crystal, space group, system, method, remark, result
Zn₂HgS₂Se, P3m1, "Au substituting for Hg, 1/4 substitution", DFT-r2SCAN, "doubtful: the moment doesn't fit the electron count, so bands are partly filled on this k-mesh", total spin moment per cell 0.778 μ_B; maximum atom-resolved spin moment 0.182 μ_B
wolframite-type MoMgO₄, -, "Hf substituting for Mg, 1/4 substitution", r²SCAN+D3(BJ), -, total spin moment per cell 2 μ_B; maximum atom-resolved spin moment 0.520 μ_B
GeS2, I-42d, "Bi substituting for S, 1 in 20", AM05, -, total spin moment per cell 0.999 μ_B; maximum atom-resolved spin moment 0.513 μ_B
Al₅InAs₆, C2, "neutral In vacancy, 48-atom host supercell", DFT-r2SCAN, -, total spin moment per cell 3 μ_B; maximum atom-resolved spin moment 0.322 μ_B
Cd5ZnS6, Pm, "neutral Cd vacancy (site 2 of 5), 24-atom cell", DFT-r2SCAN, "doubtful: the moment doesn't fit the electron count, so bands are partly filled on this k-mesh", total spin moment per cell 1.659 μ_B; maximum atom-resolved spin moment 0.358 μ_B
PtTeCl₂, P2₁/m, "Bi substituting for Pt, 1/8 substitution", rVV10, -, total spin moment per cell 1 μ_B; maximum atom-resolved spin moment 0.320 μ_B
Ba2IrCuO6, Fm-3m, "Co substituting for Cu, 1 in 4", DFT-r2SCAN, doubtful, total spin moment per cell 18 μ_B; maximum atom-resolved spin moment 2.846 μ_B
In₂MgSe₄, I-4, "Hg substituting for In (site 1 of 2), 1/10 substitution", DFT-r2SCAN, "doubtful: the moment doesn't fit the electron count, so bands are partly filled on this k-mesh", total spin moment per cell 0.783 μ_B; maximum atom-resolved spin moment 0.086 μ_B
Sc₂CsF₇, Cmmm, "neutral F vacancy (site 3 of 3), 30-atom host supercell", DFT-PBEsol, -, total spin moment per cell 1 μ_B; maximum atom-resolved spin moment 0.133 μ_B
MoBr₃, Pmmn, "neutral Cu interstitial, 32-atom host supercell", r²SCAN+rVV10, doubtful, total spin moment per cell 0.021 μ_B; maximum atom-resolved spin moment 2.125 μ_B
Ga₅TiIn₃Sb₉, Cc, dopants far apart, DFT-PBEsol, "doubtful: the moment doesn't fit the electron count, so bands are partly filled on this k-mesh", total spin moment per cell 1.882 μ_B; maximum atom-resolved spin moment 0.735 μ_B
ScBaAsO₅, C2/c, "neutral As vacancy, 32-atom host supercell", N12, -, total spin moment per cell 1 μ_B; maximum atom-resolved spin moment 0.369 μ_B
PrSF, P4/nmm, "O substituting for F, O doping level: 12.5%", DFT-HSE06, doubtful, total spin moment per cell 15.75 μ_B; maximum atom-resolved spin moment 1.900 μ_B
MoWV₂Te₈, P3m1, "neutral Mo vacancy, 48-atom host supercell", vdW-DF-cx, "doubtful: the moment doesn't fit the electron count, so bands are partly filled on this k-mesh", total spin moment per cell 7.494 μ_B; maximum atom-resolved spin moment 1.128 μ_B
K6InTe4Cl, P63mc, "I substituting for Te (4-fold site), 1 in 8", DFT (LDA), "doubtful: the moment doesn't fit the electron count, so bands are partly filled on this k-mesh", total spin moment per cell 0.503 μ_B; maximum atom-resolved spin moment 0.078 μ_B
CoRu₅NbTa, P4/mmm, "Fe substituting for Co, 1/4 substitution", DFT-PBEsol, doubtful, total spin moment per cell 1.096 μ_B
hexagonal BiK₃, P6₃/mmc, "S substituting for Bi, 1/6 substitution", DFT-PBEsol, doubtful, total spin moment per cell 0.258 μ_B; maximum atom-resolved spin moment 0.008 μ_B
TaLaBa₂O₆, R-3, "Sr substituting for La, 1/4 substitution", DFT-PBEsol, -, total spin moment per cell 1 μ_B; maximum atom-resolved spin moment 0.053 μ_B
Sr₃SiO₅, P4/ncc, "Sb substituting for Si, 1/4 substitution", DFT (LDA), -, total spin moment per cell 1 μ_B; maximum atom-resolved spin moment 0.265 μ_B
AlCsC₂O₆, R-3, "neutral interstitial Al, 40-atom host supercell", DFT (LDA), -, total spin moment per cell 1 μ_B; maximum atom-resolved spin moment 0.802 μ_B
alpha-As2Te3, C2/m, "Cr substituting for Te (site 3 of 3), 1 in 18", SCAN+rVV10, "doubtful: the moment doesn't fit the electron count, so bands are partly filled on this k-mesh", total spin moment per cell 2.953 μ_B; maximum atom-resolved spin moment 3.481 μ_B
elpasolite BiNaCs₂F₆, -, "neutral H interstitial, 30-atom host supercell", DFT (LDA), -, total spin moment per cell 1 μ_B; maximum atom-resolved spin moment 0.602 μ_B
Ni₂LiIO₆, R3, "neutral Li vacancy, 40-atom host supercell", SCAN+rVV10, -, total spin moment per cell 1.001 μ_B; maximum atom-resolved spin moment 1.664 μ_B
Zn2VO4, Imma, "Li substituting for Zn (4-fold site), 1 in 8", N12, -, total spin moment per cell 3 μ_B; maximum atom-resolved spin moment 0.805 μ_B